Within r2SCAN+rVV10, a freestanding (101)-oriented Hf<sub>0.5</sub>Zr<sub>0.5</sub>O<sub>2</sub> thin film 8 cation layers thick, cut from the ferroelectric orthorhombic Pca2_1 phase (polarization along the c axis, alternating Hf/Zr layers, per 37 Å² surface cell: 1 adsorbed H<sub>2</sub>O per side, 1 H⁺ moved from the positive to the negative side) (remark: not checked against measurements) is found to have a spacing between cation layers 7 and 8 (counted from the polarization's positive face) of 1.734 Å.